Compound; Case; Method; Remark; Result
reaction Cu(P(CH3)3)(acac)* → Cu(P(CH3)3)* + acac* on Al-terminated θ-CuAl2(001); acac: acetylacetonate; harmonic transition-state theory on RPBE//rev-vdW-DF2; the barrier may be too low, as DFT didn't follow the whole path; log10 of the reaction probability per collision from the gas (300 °C) 0.0
the reaction CH3OH* → CH2OH* + H* on Ru(0001) precovered with 1.3 (EtCp) per nm²; 1.59 nm² cell; harmonic transition-state theory on rev-vdW-DF2; "this method missed its lab check on clean surfaces' barriers; any barrier to entering the layer is left out"; log10 of the reaction probability per collision from the gas (300 °C, if the layer doesn't block it) -4.0
reaction N2H4* → 2 NH2* on Ir(111) precovered with 1.2 (MeCp) per nm²; slab cell with a surface area of 1.61 nm²; harmonic transition-state theory on r²SCAN+rVV10//rev-vdW-DF2; "the same calculation in rev-vdW-DF2 missed its lab check on clean surfaces' barriers; any barrier to entering the layer is left out"; log10 of the reaction probability per collision from the gas (300 °C, if the layer doesn't block it) 0.0
reaction HN(CH3)2* → N(CH3)2* + H* on Si-terminated tetragonal MoSi2(112) precovered with 2.4 N(CH3)2 per nm²; slab cell with a surface area of 1.24 nm²; harmonic transition-state theory on r²SCAN+rVV10//rev-vdW-DF2; "the same calculation in rev-vdW-DF2 missed its lab check on clean surfaces' barriers; any barrier to entering the layer is left out"; log10 of the reaction probability per collision from the gas (300 °C, if the layer doesn't block it) -1.0
the reaction MoO2Br2* → MoO2Br* + Br* on Mo(110) precovered with 5.3 H per nm²; 1.12 nm² cell; harmonic transition-state theory on rev-vdW-DF2; "this method missed its lab check on clean surfaces' barriers; may be too fast, as any rise to the separated fragments isn't counted"; log10 of the reaction probability per collision from the gas (300 °C, if the layer doesn't block it) 0.0
the reaction RuO4* → RuO3* + O* on Al-terminated RuAl(100) precovered with 2.8 CH3CH(CH2)CH3 per nm²; 1.07 nm² cell; harmonic transition-state theory on rev-vdW-DF2; "this method missed its lab check on clean surfaces' barriers; the barrier may be too high, as the path starts above the reactants' lowest state; no saddle, and the path may rise further; may be too fast, as any rise to the separated fragments isn't counted"; log10 of the reaction probability per collision from the gas (300 °C, if the layer doesn't block it) 0.0
RhCl(PF3)2* dissociation into RhCl(PF3)* and PF3* on Rh(111) with 3.8 preadsorbed NH per nm²; slab cell with a surface area of 1.57 nm²; harmonic transition-state theory on optB88-vdW//rev-vdW-DF2; "the same calculation in rev-vdW-DF2 missed its lab check on clean surfaces' barriers; may be too fast, as any rise to the separated fragments isn't counted"; log10 of the reaction probability per collision from the gas (300 °C, if the layer doesn't block it) 0.0
reaction Ti(CH3)2Cp2* → Ti(CH3)Cp2* + CH3* on Si-terminated C54-TiSi2(111) precovered with 8.8 Si per nm²; slab cell with a surface area of 1.82 nm²; harmonic transition-state theory on RPBE//rev-vdW-DF2; "the search may have missed a lower arrangement of the layer; may be too fast, as any rise to the separated fragments isn't counted"; log10 of the reaction probability per collision from the gas (300 °C) -9.2
reaction Al(CH3)3* → Al(CH3)2* + CH3* on Al/Ni-terminated NiAl(110) precovered with 8.5 CO per nm²; slab cell with a surface area of 0.94 nm²; harmonic transition-state theory on rev-vdW-DF2; "this method missed its lab check on clean surfaces' barriers; the barrier may be far too high, as the top wasn't joined to the reactant; any barrier to entering the layer is left out; no saddle, as the path falls straight to the products"; log10 of the reaction probability per collision from the gas (300 °C, if the layer doesn't block it) -6.2
reaction Co(iPr-dad)2* → Co(iPr-dad)* + iPr-dad* on Si-terminated CoSi2(111) precovered with 4.0 I per nm²; 1.49 nm² cell, iPr-dad: 1,4-diisopropyl-1,4-diazabutadiene; harmonic transition-state theory on RPBE//rev-vdW-DF2; "the path may rise further; only an estimate, as no saddle converged; may be too fast, as any rise to the separated fragments isn't counted"; log10 of the reaction probability per collision from the gas (300 °C, if the layer doesn't block it) -39.7
reaction Al(N(CH3)2)3* → Al(N(CH3)2)2* + N(CH3)2* on Al/Rh-terminated RhAl(110) precovered with 12.4 F per nm²; slab cell with a surface area of 1.77 nm²; harmonic transition-state theory on r²SCAN+rVV10//rev-vdW-DF2; "the same calculation in rev-vdW-DF2 missed its lab check on clean surfaces' barriers; the layer has a lower arrangement that the search missed; the surface itself rearranges; the layer rearranges into a lower form than its reference; may include a further rebuilding of the surface; may be too fast, as any rise to the separated fragments isn't counted"; log10 of the reaction probability per collision from the gas (300 °C, if the layer doesn't block it) 0.0
reaction cyclo[CH2CH2CH2CH2CHCH]* → cyclo[CH2CH2CH2CHCHCH]* + H* on Al-terminated Al3Ti(110); -; harmonic transition-state theory on RPBE//rev-vdW-DF2; -; log10 of the reaction probability per collision from the gas (300 °C) -16.5
the reaction Ni(acac)2* → Ni(CH3C(O)CHC(CH2)O)(acac)* + H* on Ni(111); acac: acetylacetonate; harmonic transition-state theory on r²SCAN+rVV10//rev-vdW-DF2; the same calculation in rev-vdW-DF2 missed its lab check on barriers; log10 of the reaction probability per collision from the gas (300 °C) 0.0